First-principles data

Calculations on Al$_3$VC$_2$P$_2$ [P-3m1] with PET-MAD-S 1.6 (machine-learned potential) yield a formation energy per atom of -0.24 eV/atom.
With DFT-r2SCAN, we obtain for LaCrSe$_3$ (lanthanum chromium selenide) [R-3] (remark: doubtful: the gap is so narrow that the bands may be inverted) an electron effective mass of 0.63 m_0.
With DFT (LDA), we obtain for cinnabar (HgS) [P3221] (-0.75% biaxial strain in the (11-20) plane) an elastic strain energy of 0.766 meV/atom and a mean biaxial stress (tension positive) of -0.776 GPa.
Calculations on GeSn$_2$Se$_2$Te [Fmm2] with WC (remark: doubtful: it includes the strain energy of another functional's geometry) yield a formation energy per atom of -0.32 eV/atom.